First-principles data

Compound & Symmetry & Functional & Result \\
\hline
Hf3Ni & Cmcm & DFT-PBEsol & density of electronic states g(E) within roughly 0.2 eV on either side of the Fermi level 1.141 states/eV per atom \\
tetragonal Au$_2$Ni$_5$Sb & I4/mmm, No. 139 & MACE-MPA-0 (machine-learned potential) & lowest Γ-point phonon frequency excluding acoustic modes (imaginary reported as negative) 69.14 cm-1 \\
K2Se5 & C2/m & DFT (LDA) & cell volume per atom 26.6 A^3/atom \\
orthorhombic Zn$_3$CdMgSe$_5$ & Imm2, No. 44 & DFT-PBEsol & hole effective mass (harmonic mean over directions) 0.289 m_e \\